First-principles data

1. C4H4Br2O4 [P21/c]: r2SCAN+rVV10 shifted to the HSE06 gap refractive index at 589 nm for light polarized along b 1.65, n(589 nm) at 3° from c 1.72, refractive index nearly perpendicular to (100) at a wavelength of 589 nm 1.80